According to DFT-r2SCAN, an O atom (bonded to 4 In; 2.83 Å from the defect) at an O vacancy holding two H (charge +2; as one H on metal and a hydroxyl; the missing O was bonded to 4 In; nearest metals In at 1.9 Å, In at 2.2 Å, In at 2.3 Å, In at 2.5 Å and In at 3.7 Å) in amorphous In2O3 (remark: such values missed their lab check; a learned potential made the glass; the sign means little, as η is near 1) has an oxygen-17 quadrupolar coupling C_Q of 2.81 MHz and an EFG asymmetry parameter η of 0.94. According to ωB97M-V//ωB97X-D3(BJ), the gas-phase dissociative ionization e⁻ + CuF(dmap) → CuF⁺ + dmap + 2 e⁻ (dmap: 1-dimethylamino-2-propoxo) (remark: not checked against measurements) has a reaction threshold energy from thermochemistry at 0 K of 13.75 eV. According to LAK on r²SCAN geometries, a Ga atom (bonded to 4 O; 2.78 Å from the defect) at interstitial H (charge -1; as a hydroxyl; nearest metals Zn at 2.6 Å, Zn at 2.6 Å, In at 2.7 Å, Ga at 2.8 Å and Ga at 3.1 Å) in a-InGaZnO4 at a low density of 4.75 g/cm³ (remark: such values missed their lab check; a learned potential made the glass; metals trap two of the electrons, and in HSE06 such forms are almost never as stable as charge +1) has a NQCC C_Q for Ga-71 of 13.0 MHz. At the RPBE//rev-vdW-DF2 level, the AlH(CH3)2Cl* + TiCl3* ⟶ Al(CH3)2Cl* + TiHCl3* step at the Al-terminated γ-TiAl (110) slab (remark: this method puts whole depositions too far uphill; a bond is so stretched that an adsorbate may be little more than its pieces; may include the slab's own magnetism) shows a reaction energy for separately adsorbed reactants and products of -0.53 eV. At the DFT-r2SCAN level, an O atom (bonded to 2 In and 2 Zn; 3.76 Å from the defect) at interstitial H (charge -1; as a hydroxyl; nearest metals Zn at 2.5 Å, Zn at 2.5 Å, In at 2.5 Å, Zn at 2.6 Å and Zn at 2.8 Å) in amorphous In-Zn oxide (In:Zn = 1:2) (remark: such values missed their lab check; a learned potential made the glass; metals trap two of the electrons, and in HSE06 such forms are almost never as stable as charge +1) shows an oxygen-17 quadrupolar coupling C_Q of 2.70 MHz and an EFG asymmetry parameter η of 0.66. According to scalar-relativistic r²SCAN, the yttrium–indium neutral-atom pair in isolation (lowest state found, referenced to the free atoms) (remark: not checked against measurements) has an interatomic potential at 0.3 Å of 11224.1 eV, an interatomic potential at 0.35 Å of 7703.4 eV, an interatomic potential at 0.4 Å of 5352.6 eV, an interatomic potential at 0.45 Å of 3789.2 eV, an interatomic potential at 0.5 Å of 2775.2 eV and an interatomic potential at 0.6 Å of 1598.8 eV. At the PBE0-D3(BJ)//ωB97X-D3(BJ) level, the pyridine-loss channel leading to Ni(CO)2⁻ in gas-phase DEA to Ni(CO)2·py (py: pyridine) (remark: not checked against measurements; the double hybrid and the other functionals disagree) shows a reaction threshold energy from thermochemistry at 0 K of 0.40 eV. At the rev-vdW-DF2 level, the surface step TaBr5* + Si* ⟶ TaBr4* + SiBr* on TaSi2(10-12) terminated by Si (remark: this method puts whole depositions too far uphill) shows a reaction energy for separately adsorbed reactants and products of -0.66 eV. At the DFT-r2SCAN level, P at the coincidence interface of Ir(111) with cubic (3C) SiC(111) terminated by Si (substituting at the Ir site of greatest compression, areal density one solute per 0.77 nm², 4:3 cell matching, rotation angle 30°, SiC in-plane strains of 1.9% and 1.9%) (remark: not checked against measurements; an idealized interface, with no sites tried inside the SiC) shows a segregation energy ΔE_seg from a bulk Ir substitutional site (negative if bound) of -0.58 eV. At the transition-state theory on ωB97M(2)//PBE0-D3(BJ) level, the gas-phase reaction Zn(OEt)2 → Zn(OH)(OEt) + C2H4 (remark: not checked against measurements) shows a decadic logarithm of k∞ in s⁻¹ at a temperature of 200 °C of -14.2, a decadic logarithm of k∞ in s⁻¹ at a temperature of 300 °C of -9.3 and a decadic logarithm of k∞ in s⁻¹ at a temperature of 400 °C of -5.8. At the HISS level, S on Si's site next to interstitial H in diamond cubic Si (space group Fd-3m) (net spin 0 μB at charge +1 and 1 μB at charge 0) (remark: depends on the cell's size; from an extrapolated curve; such barriers missed their lab check, and real ones can be far lower) shows a classical barrier to electron trapping by the defect in charge state +1, from configuration-coordinate curves of 0.00 eV. According to r²SCAN+rVV10, wurtzite AlN with Ca on 16.7% of the cation sites and Hf on 16.7% of the cation sites (stress-free, one quasi-random Al32Ca8Hf8N48 cell) (remark: this method missed its lab check) has a thickness-extensional coupling factor squared, k_t² of 10.9 %. At the optB88-vdW//r²SCAN+rVV10 level, the reaction C4H9S* + H2 → BuSH + H* at a full inhibitor layer of butanethiol (bound by BuSH → C4H9S* + ½ H2; 5.7 per nm²) on pristine Ru(0001) (1.57 nm² of surface per supercell) (remark: r2SCAN+rVV10 missed its lab check on layers' densities and losses) shows an adsorbed-product state energy with respect to the isolated reactants of 0.65 eV, a ΔE_rxn (separated reactants → separated products) of 1.74 eV and an E_des of the gaseous product of 1.09 eV. At the transition-state theory on r²SCAN+rVV10 level, tetrakis(dimethylamido)hafnium adsorbed on a full inhibitor layer of butanethiol (bound by BuSH → C4H9S* + ½ H2; 5.6 per nm²), less one molecule per cell, on pristine Cu(110) (at a gas pressure of 10 Pa, in a 1.08 nm² simulation cell) (remark: not checked against measurements; with estimated vibrations) shows a log10 θeq of the intact molecule at 250 °C, neglecting reactions of -8.4. At the DFT-r2SCAN level, self-trapped holes (a peroxide at charge +2) in amorphous Ga-Zn oxide (Ga:Zn = 1:1) (charge +2, as a peroxide ion, with O bonded to Zn at 2.00 Å, Zn at 2.10 Å, Zn at 2.30 Å, and O bonded to Zn at 2.02 Å, Zn at 2.04 Å, Zn at 2.07 Å) (remark: a learned potential made the glass; the holes would rather be in the valence band) shows an interatomic distance in the O–O bond of 1.508 angstrom, a highest harmonic vibrational frequency of the defect atoms (host fixed) of 833 1/cm and an average Bader charge of those O atoms of -0.71 e. According to LAK on r²SCAN geometries, antimony-doped silicon (Fd-3m) with a substitutional dopant concentration of 9.2×10²⁰ cm⁻³ (1.85 at.%) (periodically repeated neutral dopants, lattice constants fixed at the undoped r2SCAN values, no SOC) (remark: not checked against measurements) has a doped-to-undoped band velocity ratio at the Fermi surface, corrected for supercell band folding of 1, a spectral weight of the unfolded band at the Fermi surface of 98 %, a fraction of the band's weight on antimony at the Fermi surface of 5.6 % and a pre-doping band weight on the replaced atom at EF of 1.9 %. At the r²SCAN+rVV10//rev-vdW-DF2 level, the surface reaction Al(C2H5)2(acac)(ads) → Al(C2H5)2(ads) + acac(ads) on Al/Ni-terminated NiAl(110) (acac: acetylacetonate) (remark: the same calculation in rev-vdW-DF2 missed its lab check; DFT didn't follow the whole path) shows an Ea from the adsorbed reactant of 1.22 eV and an ETS − E(gas-phase reactant) of -0.11 eV. At the ωB97X-D3(BJ) level, the gas-phase reaction RuO4 + SiH(OSiH3)3 → RuH(O)3(OSi(OSiH3)3) (second reactant: a molecular model of a hydride; surface modeled: silica) (remark: a species has a lower, rearranged form) shows a Ru Hirshfeld charge (product) of 0.96 e and a Hirshfeld charge of the reaction-site Si atom in the product of 0.58 e. According to r²SCAN+rVV10, the reaction Si-H + H2O → Si-OH + H2 of one molecule with one Si-H bond in a-SiN:H ([H] = 20 at.%, cell composition Si44N62H26) (at one 1.48 Å bond picked as typical, with the attacked Si bonded to H at 1.48, N at 1.74, N at 1.75 and N at 1.78 Å, and the leaving H to 1 Si, in the product) (remark: the glass is a bond-switching model) has a Bader charge on Si at the site of attack of 3.12 e and a Bader effective charge of the O atom originating from the molecule of -1.47 e. At the scalar-relativistic PBE0 level, the scandium–iridium neutral-atom pair in isolation (lowest state identified, atoms colliding head-on, vs. initial relative kinetic energy) (remark: not checked against measurements) shows a classical turning point at 300 eV of 0.845 angstrom, a classical turning point at 1000 eV of 0.628 angstrom and a classical turning point at 3000 eV of 0.4471 angstrom. According to PBEsol on rescaled r²SCAN geometries, a neutral Vac_Rh center in rhodium (space group Fm-3m, cubic) (remark: not checked against measurements) has an E_f of 2.1 eV. In experiments on Rh (Fm-3m), the vacancy formation energy is 1.9 eV (from non-linear high-temperature specific heat, modulation calorimetry). At the rev-vdW-DF2 level, O2_S in free-standing monolayer 1T-SnS2 (remark: not checked against measurements) shows a formation energy of the neutral defect, referenced to O2 gas and α-S of -2.52 eV. At the rev-vdW-DF2 level, CH2C(O)CHCO adsorbed on the Ni (111) facet shows an adsorbate net charge from Bader charge analysis of -1.14 e, a ΔΦ (after minus before adsorption) at one adsorbate per 0.85 nm² of -0.33 eV and a top harmonic vibrational frequency of the adsorbed species of 3025 1/cm. At the ωB97M-V//ωB97X-D3(BJ) level, gaseous XeF3 (name: xenon trifluoride) shows a F-centred 2p character of the orbital holding the additional electron in the structurally relaxed anion of 79 %, a Xe-centred 5p character of the orbital holding the additional electron in the structurally relaxed anion of 18 % and a r_rms of the extra electron's orbital in the relaxed anion of 1.6 angstrom.